Compound	Symmetry	Case	Theory	Remark	Result
BaPt<sub>2</sub>Ni	R-3m	-	hybrid DFT (HSE06)	-	E<sub>form</sub> -0.49 eV/atom
CdGePSb	I2<sub>1</sub>2<sub>1</sub>2<sub>1</sub>	-	DFT (r2SCAN)	-	mass density 5.248 g/cm3; ⟨d<sub>NN</sub>⟩ 2.501 Å; lattice parameter a 5.960 Å; unit cell dimension b 6.159 Å; c-axis length 11.65 Å; average nearest-neighbor distance at the 4-coordinate Sb site 2.699 Å
GaAlB<sub>2</sub>Sb<sub>4</sub>	Pmm2	-	DFT (r2SCAN)	-	mean bond length at the B site for 4-fold coordination 2.365 Å
SrPtZn	P-6m2	-	vdW-DF-C09	-	D(E) averaged from about 0.2 eV below to about 0.2 eV above E<sub>F</sub> 0.375 states/eV per atom
NaLiZnPbSe<sub>4</sub>	Pc	-	DD-r²SCANH	-	calculated smallest direct gap 1.903 eV
CsNbS<sub>2</sub>	P-6m2	-	DFT-PBEsol	-	lowest zone-center optical phonon frequency (negative if imaginary) 73.85 cm⁻¹
CrSbF<sub>6</sub>	R-3	shear strain of +1.5% between the [1-100] and [0001] directions	DFT-PBEsol	-	lowest zone-center optical phonon frequency (negative if imaginary) 87.51 cm⁻¹
Zn6SeSTe4	I222, no. 23	ε_biax = -2.4% in the (010) plane	PET-OMat-S+D3(BJ) (machine-learned potential)	without LO-TO splitting	highest optical phonon frequency at Γ 286 cm⁻¹
SrYGa	I4/mmm	-	PET-OMAD-S (machine-learned potential)	-	mean atomic volume 31.1 A^3/atom
CoSnCl<sub>5</sub>F	P1	at 0.5 GPa	r²SCAN+rVV10	-	mean atomic volume 20.6 A^3/atom
V<sub>5</sub>Ge	Cmmm	at 5 GPa	hybrid DFT (HSE06)	-	mean atomic volume 12.8 A^3/atom
Ba<sub>2</sub>CaMgZn<sub>2</sub>Se<sub>6</sub>	C2/m	-	PET-OMat-S (machine-learned potential)	-	E<sub>form</sub> -1.44 eV/atom